Computed values

At the r²SCAN level, InGaZnO4 (R3m) with V on 11.1% of the Zn sites (1.4×10²¹ cm⁻³) (crystal with Ga and Zn in separate layers, periodic array of neutral dopants, at the undoped r2SCAN lattice, site symmetry m) (remark: not checked against measurements; the cell's shape limits the site symmetry) shows an average first-shell distance around vanadium of 1.992 angstrom, a smallest first-neighbour distance around vanadium of 1.922 angstrom, a longest V nearest-neighbor bond length of 2.200 angstrom, a displacement of the V atom from its ideal lattice site of 0.14 angstrom and an average nearest-neighbor distance of the replaced atom in the undoped crystal of 1.987 angstrom.